Computed values

PBE gives Ge1 Sc4 Te7 in P-3m1, #164 (under biaxial strain of +1.6% in the (0001) plane) a reciprocal of the direction-averaged inverse hole effective mass of 0.498 m0.
rSCAN gives tsumgallite (HGaO2) a reciprocal of the direction-averaged inverse hole effective mass of 3.127 m0.
PBE gives HfZrO4 in Pc (at 12 GPa) (remark: doubtful) a reciprocal of the direction-averaged inverse hole effective mass of 1.691 m0.
PBEsol gives the strontium magnesium tungsten oxide Sr2MgWO6 in Fm-3m, #225 (at 2 GPa) a reciprocal of the direction-averaged inverse hole effective mass of 1.289 m0.
LDA+U gives the lead tin titanium oxide Pb3SnTi2O9 in Cm, #8 (+0.5% [010] uniaxial strain) (remark: doubtful: the cell may not be fully relaxed) a reciprocal of the direction-averaged inverse hole effective mass of 0.584 m0.
r2SCAN+D3(BJ) gives Ga4 In4 S3 Se5 in P3m1, #156 ([1-100], [0001] shear strain component = +2.25%) (remark: doubtful) a reciprocal of the direction-averaged inverse hole effective mass of 0.324 m0.
r2SCAN predicts that Bi1 Cl2 Li1 S1 in Cmcm, #63 (remark: doubtful) has a reciprocal of the direction-averaged inverse hole effective mass of 1.150 m0.
GLLB-SC predicts that S1 Se1 Sn1 in Cc, #9 (+1.6% [010] uniaxial strain) (remark: doubtful) has a reciprocal of the direction-averaged inverse hole effective mass of 0.700 m0.
PBE predicts that C1 O2 in C2221, #20 (remark: doubtful) has a reciprocal of the direction-averaged inverse hole effective mass of 2.418 m0.
SCAN predicts that karrooite (MgTi2O5) has a reciprocal of the direction-averaged inverse hole effective mass of 1.072 m0.
r2SCAN gives the lead tin hafnium sulfide Pb2SnHfS6 in Amm2, #38 (keeping the Pb2SnTiS6 lattice) (remark: doubtful) a reciprocal of the direction-averaged inverse hole effective mass of 1.607 m0.
PBE gives Ga1 O8 P2 Sc1 in P-4, #81 (remark: doubtful) a reciprocal of the direction-averaged inverse hole effective mass of 5.715 m0.
PBEsol predicts that MgZn2O3 in Cm (+3.6% biaxial strain in the (100) plane) has a reciprocal of the direction-averaged inverse hole effective mass of 0.637 m0, an energy relative to the unstrained structure of 16.83 meV per atom and a mean biaxial stress (tension positive) of 6.448 GPa.
r2SCAN+rVV10 predicts that Sr2ZrPbO6 in C2/m (remark: doubtful) has a reciprocal of the direction-averaged inverse hole effective mass of 2.260 m0.
WC gives Tl3AsSe3 in R3m (+1% biaxial strain in the (10-10) plane) a reciprocal of the direction-averaged inverse hole effective mass of 0.419 m0, an energy relative to the unstrained structure of 0.662 meV per atom and a mean biaxial stress (tension positive) of 0.350 GPa.
r2SCAN+rVV10 gives the yttrium scandium aluminum nitride Y2ScAlN4 in R3m, #160 a reciprocal of the direction-averaged inverse hole effective mass of 0.433 m0.